Mn2CoAl in F-43m, Mg substituting for Mn (next to 4 Co and 4 Mn), 1 in 16 | DFT (r2SCAN) (remark: doubtful: the run may have ended in a false, metastable or unconverged electronic or spin state) | net spin moment of the cell: 59 μB | largest spin moment on one atom: 3.620 μB
Sb4S2SeTe3 in Cm | rVV10 | mean spacing of the layers: 9.765 Å
La3 Ru1 Te2 in I4/mmm, no. 139, substitutional potassium impurity at the lanthanum site (6-fold site), 1 in every 15 substituted | DFT-PBEsol | substitution energy: 1.44 eV
chalcopyrite cadmium tin phosphide, substitutional gallium impurity at the cadmium site, 1 in every 8 substituted | DFT (LDA) | substitution energy: 0.15 eV